{"formula": "Hf2N2Po", "sg": "P63/mmc", "case": "compare: mixture", "xc": "BEEF-vdW", "BEEF-vdW formation energy [eV/atom]": -1.198, "standard deviation σ_BEEF of the formation energy E_f [eV/atom]": 0.226, "ensemble uncertainty of the reaction energy for formation from the competing phases [meV atom⁻¹]": 73, "ensemble fraction with E < E(competing-phase mixture) [%]": 6}
{"formula": "La₂GeI₂", "sg": "#166", "case": "compare: elements", "xc": "BEEF-vdW", "BEEF-vdW formation energy [eV/atom]": -1.304, "standard deviation σ_BEEF of the formation energy E_f [eV/atom]": 0.103}
{"formula": "Pr-Th-Pt compound Pr₂ThPt₂", "sg": "#148", "case": "compare: unasked", "xc": "BEEF-vdW", "BEEF-vdW formation energy [eV/atom]": -0.908, "standard deviation σ_BEEF of the formation energy E_f [eV/atom]": 0.138}
{"formula": "CaRhSi", "sg": "P4/nmm", "case": "compare: mixture", "xc": "BEEF-vdW", "BEEF-vdW formation energy [eV/atom]": -0.796, "standard deviation σ_BEEF of the formation energy E_f [eV/atom]": 0.078, "ensemble uncertainty of the reaction energy for formation from the competing phases [meV atom⁻¹]": 30, "ensemble fraction with E < E(competing-phase mixture) [%]": 32}
{"formula": "Heusler YPd₂Bi", "case": "compare: mixture", "xc": "BEEF-vdW", "BEEF-vdW formation energy [eV/atom]": -0.745, "standard deviation σ_BEEF of the formation energy E_f [eV/atom]": 0.086, "ensemble uncertainty of the reaction energy for formation from the competing phases [meV atom⁻¹]": 55, "ensemble fraction with E < E(competing-phase mixture) [%]": 24}
{"formula": "La3AlC", "sg": "Pm-3m", "case": "compare: mixture", "xc": "BEEF-vdW", "BEEF-vdW formation energy [eV/atom]": -0.194, "standard deviation σ_BEEF of the formation energy E_f [eV/atom]": 0.133, "ensemble uncertainty of the reaction energy for formation from the competing phases [meV atom⁻¹]": 30, "ensemble fraction with E < E(competing-phase mixture) [%]": 8}
{"formula": "titanium tungsten boride Ti₂WB₆", "sg": "#166", "case": "compare: mixture", "xc": "BEEF-vdW", "BEEF-vdW formation energy [eV/atom]": -0.801, "standard deviation σ_BEEF of the formation energy E_f [eV/atom]": 0.104, "ensemble uncertainty of the reaction energy for formation from the competing phases [meV atom⁻¹]": 32, "ensemble fraction with E < E(competing-phase mixture) [%]": 22}
{"formula": "iridium platinum silicide IrPtSi", "sg": "#62", "case": "compare: mixture", "xc": "BEEF-vdW", "BEEF-vdW formation energy [eV/atom]": -0.643, "standard deviation σ_BEEF of the formation energy E_f [eV/atom]": 0.078, "ensemble uncertainty of the reaction energy for formation from the competing phases [meV atom⁻¹]": 23, "ensemble fraction with E < E(competing-phase mixture) [%]": 100}